Calculated properties

Q: What does ωB97M-V/C-PCM//B3LYP-D4 give for the breaking of the Si-Ge bond in a cluster model of SiGe, SiH₂(GeH₃)-GeH₃, on reaction with HF₂⁻ in the aqueous phase (1 further explicit water, etchant at 1 mol/L, associative path) (remark: this method missed its lab check; the change with temperature is unreliable; a lower path may exist; with so few waters the barrier may be far off; ωB97M-V's barriers for Ge and SiGe are far above those from measured etch rates)?
A: The base-10 logarithm of the per-bond Eyring rate in s⁻¹ at 80 °C and an etchant concentration of 1 mol L⁻¹ is -2.6.

Task: estimate the transition-state theory on rev-vdW-DF2//r2SCAN+rVV10 result for the reaction O-H* + Ta(NMe2)5 → O-Ta(NMe2)4* + HNMe2 (first ligand exchange) on m-HfO₂(001) surface hydroxylated with 7.6 bridge-bonded OH per nm² (1.06 nm² cell) (remark: r2SCAN+rVV10 missed its lab check on barriers; crowded by its periodic images).
Answer: log₁₀ of the first-order rate constant for reaction from the adsorbed state, in s⁻¹, at 100 °C 8.9, log₁₀ of the first-order rate constant for reaction from the adsorbed state, in s⁻¹, at 200 °C 9.6, log₁₀ of the first-order rate constant for reaction from the adsorbed state, in s⁻¹, at 300 °C 10.0 and log₁₀ of the first-order rate constant for reaction from the adsorbed state, in s⁻¹, at 400 °C 10.3

Task: estimate the HISS result for a Ge(B) center in cubic BAs (#216) (net spin 0 μB at charge +1 and 1 μB at charge 0) (remark: such values missed their lab check).
Answer: E_rel (q = +1, from the q = 0 geometry) 0.02 eV, dimensionless Huang–Rhys coupling constant S for the defect relaxing in charge state +1 from its charge 0 geometry 0.56, effective phonon energy ħΩ in charge state +1, along the +1/0 configuration coordinate 37 meV, E_rel (q = 0, from the q = +1 geometry) 0.02 eV, dimensionless Huang–Rhys coupling constant S for the defect relaxing in charge state 0 from its charge +1 geometry 0.53 and effective phonon energy ħΩ in charge state 0, along the +1/0 configuration coordinate 34 meV

Task: estimate the r²SCAN result for an O atom (bonded to 1 In, 1 Ga and 1 Zn; to 1 In, 1 Ga and 2 Zn without the defect; 2.62 Å from the defect) at an O vacancy holding one H (charge -1; as H on metal; the missing O was bonded to 3 In and 1 Zn; nearest metals In at 2.1 Å, Zn at 2.3 Å, In at 2.4 Å, In at 2.4 Å and In at 3.1 Å) in amorphous In-Ga-Zn oxide (In:Ga:Zn = 1:3:6) (remark: such values missed their lab check; a learned potential made the glass; it may ionize in a larger cell; metals trap two of the electrons, and in HSE06 such forms are almost never as stable as charge +1).
Answer: ¹⁷O C_Q 3.71 MHz and asymmetry parameter η of the electric field gradient tensor 0.27

Q: What does rev-vdW-DF2 give for the band of the umbrella of GeH3 bonded to Si (2 modes per cell) at the reacting site after the step Ge2H6(g) → GeH3* + GeH3* (at two neighbouring top atoms (bare Si and bare Si)) on Si(111) covered with hydrogen except at the reacting site (1.2 nm² cell) (remark: not checked against measurements; the product may have lower forms)?
A: The out-of-plane IR intensity per cell is 130 km/mol.

Q: What does HISS give for O-deficient site (V_O) with 2 H added, close to the monoclinic HfO₂(001)/a-SiO₂ interface (2.5 Å into the monoclinic HfO2 from interface 1) (remark: one site in one model; a metastable level in HSE06; the passivant doesn't stay bonded at the defect; its depth differs with its charge; the same calculation in HSE06 missed its lab check)?
A: The height of the +4/+3 charge-state transition level above the valence band maximum of monoclinic HfO₂ is 3.17 eV and the height of the +3/+2 charge-state transition level above the valence band maximum of monoclinic HfO₂ is 1.93 eV.

Task: estimate the ωB97M-V with measured sublimation enthalpies result for the balanced reaction WCl₆(g) + 6 HI(g) ⟶ W(s) + 6 HCl(g) + 3 I2(g) (remark: this method missed its lab check).
Answer: enthalpy of reaction at 298 K 0.07 eV

Task: estimate the rev-vdW-DF2 result for the reaction Hf(NH)Cl* + H* → Hf(NH)* + HCl* on Hf/N-terminated HfN(100) (remark: this method missed its lab check; freeing the products takes more than this barrier; the path's real top is probably higher; only an estimate, as no saddle converged; a reactant or product has no intact minimum).
Answer: activation energy Ea (reference: reactants adsorbed separately) 3.00 eV

Task: estimate the r2SCAN on HSE06 geometries result for Sn on P's site in zinc-blende GaP (F-43m) (charge 0, spin 1/2, about C1 symmetry, nucleus: P with 4 Ga at 2.36 to 2.38 Å, 3.82 Å from the atom with the most spin).
Answer: net spin within the atom's Voronoi cell 0.054 electrons

Task: estimate the r²SCAN result for the recoil ejection of O from the surface of initially bare cubic TaN(100), then modified (added O: 2.6 per nm²) (kick along the outward normal to the O atom, which has 1 O-Ta bond to the surface and is outermost, 0.77 nm² cell at 0 K).
Answer: pre-kick O-Ta surface-attachment bond length 1.72 Å, Bader partial charge on the recoil oxygen atom before it is kicked -0.92 e and mean Bader charge on the bonded Ta neighbors before the kick 2.42 e

Task: estimate the TASK on r2SCAN+rVV10 geometries result for a shorted metal-ferroelectric-metal structure of Pca2_1 ZrO₂(001) with Ti-terminated TiN(111) as top and bottom electrodes (8 cation planes thick, rock-salt TiN strained to fit the film, abrupt single-domain model, polarization counted from cubic fluorite, with 1/2 O removed and 1/2 F added for each outermost cation at its top interface) (remark: not checked against measurements; a band edge is near the Fermi level in r2SCAN+rVV10, so carriers may spill into the film; electrons in the film probably pin an interface's barrier; such voltages were far off in lab checks, mostly with the wrong sign).
Answer: built-in potential at zero displacement field (top minus bottom electron barrier) 0.30 V

Q: What does HSE06 give for S on Si's site with added H near the interface of Si3N4 on Si(001) (3.3 Å into the Si from interface 1) (remark: one site in one model; shallow levels aren't counted; includes a wider rearrangement of the stack)?
A: The equilibrium charge state at EF = E_VBM of Si is 1 e and the thermodynamically stable charge state for EF at the Si CBM is -1 e.